| Crystal | Space group | Case | Theory | Result |
|---|---|---|---|---|
| TaIr | Pmma | - | r2SCAN meta-GGA | bulk modulus K 292 GPa |
| SnSe2 | Pa-3 | (201) slab | r2SCAN meta-GGA | surface energy σ 0.10 J m-2 |